amorphous indium gallium zinc oxide with an atomic ratio of In:Ga:Zn = 1:3:6, O atom (bonded to 1 In, 1 Ga and 1 Zn; 2.90 Å from the defect) at an O vacancy (charge 0; the missing O was bonded to 1 Ga and 3 Zn; nearest metals Zn at 1.5 Å, Ga at 1.5 Å, Zn at 2.0 Å, Zn at 2.3 Å and Zn at 3.4 Å) by HSE06 on r²SCAN geometries (remark: such values missed their lab check; a learned potential made the glass) => oxygen-17 quadrupolar coupling C_Q 5.89 MHz
amorphous HfO₂ surface bearing 6.7 OH groups per nm², methanethiol adsorbed, lateral cell area: 1.19 nm² by ωB97M-V//r²SCAN+rVV10 (remark: not checked against measurements; one patch of a glass that a learned potential made) => energy change on adsorption of the intact molecule (negative if bound) -0.89 eV
amorphous In-Zn oxide (In:Zn = 1:3), O atom (bonded to 1 In and 3 Zn; 2.71 Å from the defect) at an O vacancy holding one H (charge -1; as H on metal; the missing O was bonded to 1 In and 3 Zn; nearest metals Zn at 1.5 Å, Zn at 1.8 Å, In at 2.0 Å, Zn at 2.5 Å and Zn at 3.1 Å) by LAK on r²SCAN geometries (remark: such values missed their lab check; a learned potential made the glass; it may ionize in a larger cell; metals trap two of the electrons, and in HSE06 such forms are almost never as stable as charge +1) => oxygen-17 quadrupolar coupling C_Q 1.39 MHz
CH₃CH₂C(O)CHCHCHCH* → CH₃CHC(O)CHCHCHCH* + H* on Ni(111) by harmonic transition-state theory on optB88-vdW//rev-vdW-DF2 (remark: the same calculation in rev-vdW-DF2 missed its lab check on barriers) => log10 k_f(200 °C) in s⁻¹ 8.8, log10 k_f(300 °C) in s⁻¹ 9.5, log10 k_f(400 °C) in s⁻¹ 10.0
Mg–La pair (neutral atoms, isolated), lowest electronic state found, relative to the separated-atom limit by scalar-relativistic r²SCAN (remark: not checked against measurements; r2SCAN's free La atom has a configuration that isn't the lowest in CCSD(T)) => interatomic potential at 1.5 Å 23.05 eV, interatomic potential at 1.6 Å 16.34 eV, interatomic potential at 1.8 Å 8.285 eV, interatomic potential at 2 Å 4.279 eV, interatomic potential at 2.2 Å 2.107 eV, interatomic potential at 2.4 Å 0.789 eV
amorphous Nb₂O₅ network, reaction Nb-O + H2O → Nb-OH + H-O of one molecule with one Nb-O bond, one typical bond, r = 2.05 Å, θ(Nb–O–Nb) = 110°, nearest neighbors of attacked Nb: 7 O, of leaving O: 2 Nb by r²SCAN+rVV10 (remark: a learned potential made the glass; other bonds change too) => ΔE_ZPE (free gas + empty glass → pre-reactive complex) 0.12 eV
SiI* + H* → HI* + Si* on TaSi₂ (101̄2), Si-terminated surface by r²SCAN+rVV10//rev-vdW-DF2 (remark: the same calculation in rev-vdW-DF2 missed its lab check; the saddle is mainly another motion than the bond's breaking) => activation energy relative to the separately adsorbed reactants 2.10 eV
gas-phase dissociative ionization e⁻ + Se(vinyl)2 → Se(vinyl)⁺ (rearranged) + C2H3 + 2 e⁻ by PBE0-D3(BJ)//ωB97X-D3(BJ) (remark: not checked against measurements; a ground state's spin is unsure) => thermochemical threshold at 0 K 11.48 eV
β-ZrF4(100), reaction ZrI4* → Zr vacancy + ZrI4(g) at a top Zr atom (originally bonded to 6 F), 1.54 nm² cell by r²SCAN+rVV10 (remark: not checked against measurements) => desorption energy (E_des) of the etch product 1.38 eV
diamond cubic Si in Fd-3m, Pt on Si's site, charge +1, spin 1/2, about C3v symmetry, nucleus: Si with 4 Si at 2.35 to 2.37 Å, 6.04 Å from the atom with the most spin, mean of 3 alike by DFT-HSE06 => integrated spin magnetization in the atom's Voronoi volume 0.038 electrons, integrated s spin density inside the atomic PAW sphere 0.003 electrons, p-orbital spin population in the atom's PAW sphere 0.015 electrons, N_d↑ − N_d↓ in the atom's PAW sphere 0.001 electrons
non-crystalline SiOₓ of composition x = 1.5 (Si₄₄O₆₆ cell), reaction Si-Si + H2O → Si-OH + H-Si of one molecule with one Si-Si bond, site-averaged over 2 representative bonds by r²SCAN+rVV10 (remark: this method missed its lab check on reaction energies; the glass is a bond-switching model; many such bonds gave no path) => energy of reaction from the separated gas molecule and glass, negative when energetically favored -0.49 eV
the gas-phase protolysis NbI5 + HCl → NbClI4 + HI by ωB97X-D3(BJ) => newly formed Nb–Cl bond distance in product 1 2.30 Å, first-product Mayer bond order for the newly created Nb–Cl bond 1.17, Nb Hirshfeld charge (first product) 0.51 e, H–I internuclear separation for the new bond in the second-listed product 1.61 Å, Mayer bond order (MBO) of the newly formed H–I bond in the second product 0.99